DFT results

Task: estimate the r2SCAN+D3(BJ) result for K₄SeSO₆ (space group P3m1) (-1% equibiaxial strain in (0001)).
Answer: energy difference ΔE with respect to the unstrained lattice 0.764 meV atom⁻¹ and average of the two in-plane principal stresses (tension taken as positive) -0.686 GPa

Q: What does SevenNet-l3i5+D3(BJ) (machine-learned potential) give for orthorhombic silicon(IV) sulfide (space group Ibam) (-2.25% [010] uniaxial strain)?
A: The energy difference ΔE with respect to the unstrained lattice is 0.390 meV atom⁻¹ and the uniaxial stress σ (positive in tension) is -0.236 GPa.

Task: estimate the r2SCAN result for InAl₂BN₄ (space group P-42m) ((001) plane strained biaxially by +3%, remaining dimensions unchanged).
Answer: energy difference ΔE with respect to the unstrained lattice 26.27 meV atom⁻¹ and average of the two in-plane principal stresses (tension taken as positive) 13.21 GPa

Q: What does r2SCAN+D3(BJ) give for As2Se3 (space group C2/m) (+3% uniaxial strain along [100])?
A: The energy difference ΔE with respect to the unstrained lattice is 1.922 meV atom⁻¹ and the uniaxial stress σ (positive in tension) is 0.810 GPa.

Q: What does r2SCAN give for zinc-blende cadmium(II) selenide (space group F-43m) (+3% [110] uniaxial strain)?
A: The energy difference ΔE with respect to the unstrained lattice is 3.379 meV atom⁻¹ and the uniaxial stress σ (positive in tension) is 1.249 GPa.

Task: estimate the PET-OMat-S (machine-learned potential) result for ordered Mg₀.₂Zn₀.₈S₀.₈Se₀.₂ (space group R3m) (+2% equibiaxial strain in (0001)).
Answer: energy difference ΔE with respect to the unstrained lattice 6.618 meV atom⁻¹ and average of the two in-plane principal stresses (tension taken as positive) 2.388 GPa

Q: What does r2SCAN+D4 give for LiAgGa₂Te₄ (space group I-4) (+3.6% [110] uniaxial strain)?
A: The energy difference ΔE with respect to the unstrained lattice is 4.588 meV atom⁻¹ and the uniaxial stress σ (positive in tension) is 1.339 GPa.

Q: What does PET-OMat-S (machine-learned potential) give for Ba₃Sr₃P₃ICl₂ (space group Cm) (-3.6% equibiaxial strain in (001))?
A: The energy difference ΔE with respect to the unstrained lattice is 17.36 meV atom⁻¹ and the average of the two in-plane principal stresses (tension taken as positive) is -2.253 GPa.

Q: What does SevenNet-0 (machine-learned potential) give for ordered Ge₀.₂₅Sn₀.₆₂₅Si₀.₁₂₅ (space group Cmm2) ((001) plane strained biaxially by +3%, remaining dimensions unchanged)?
A: The energy difference ΔE with respect to the unstrained lattice is 16.94 meV atom⁻¹ and the average of the two in-plane principal stresses (tension taken as positive) is 2.509 GPa.

Q: What does Stillinger-Weber (force field) give for ordered Cd₀.₅Hg₀.₂₅Zn₀.₂₅Te (space group P3m1) (under +4.5% shear between [0001] and [11-20])?
A: The energy difference ΔE with respect to the unstrained lattice is 3.265 meV atom⁻¹ and the shear stress component is 0.726 GPa.

Q: What does GFN1-xTB (tight binding) give for Ga3AlP4 (space group R3m) (-2.4% uniaxial strain along [0001], other dimensions held)?
A: The energy difference ΔE with respect to the unstrained lattice is 5.592 meV atom⁻¹ and the uniaxial stress σ (positive in tension) is -3.443 GPa.

Q: What does PET-OMat-S (machine-learned potential) give for CsCl-type CoSi (space group Pm-3m) (-0.75% biaxial strain in the (001) plane)?
A: The energy difference ΔE with respect to the unstrained lattice is 0.081 meV atom⁻¹ and the average of the two in-plane principal stresses (tension taken as positive) is -0.105 GPa.

Task: estimate the r2SCAN result for La₂Y₂O₄TeSe (space group Amm2) (-1% equibiaxial strain in (001)).
Answer: energy difference ΔE with respect to the unstrained lattice 2.473 meV atom⁻¹ and average of the two in-plane principal stresses (tension taken as positive) -2.008 GPa

Task: estimate the MACE-MPA-0 (machine-learned potential) result for Co₂Al₂Si (space group P-3m1) (-2% [0001] uniaxial strain).
Answer: energy difference ΔE with respect to the unstrained lattice 4.848 meV atom⁻¹ and uniaxial stress σ (positive in tension) -6.060 GPa

Q: What does LDA give for LiYS₂ (space group I4₁/amd) (+1.6% equibiaxial strain in (001))?
A: The energy difference ΔE with respect to the unstrained lattice is 5.477 meV atom⁻¹ and the average of the two in-plane principal stresses (tension taken as positive) is 2.828 GPa.

Task: estimate the r2SCAN result for CaZrPbO5 (space group P-1) (-1.2% uniaxial strain along [100]).
Answer: energy difference ΔE with respect to the unstrained lattice 0.886 meV atom⁻¹ and uniaxial stress σ (positive in tension) -1.669 GPa